Computed values

Within PET-OMAD-S+D3(BJ) (machine-learned potential), Au3VTe4 (space group P-43m, No. 215) is found to have a Voigt–Reuss–Hill shear modulus of 11.06 GPa, a modulus of elasticity (Hill average) of 28.88 GPa, an elastic tensor component C11 of 40.62 GPa, an elastic tensor component C12 of 16.88 GPa, an elastic tensor component C44 of 10.55 GPa and a ν_H of 0.306. AlInS2Se (space group Cc, No. 9) was studied in DFT-HSE06 (remark: doubtful: it includes the strain energy of another functional's geometry), where its enthalpy of mixing ΔH_mix from the I41md end members In2S2Se and Al2S2Se equals -4.331 meV/atom.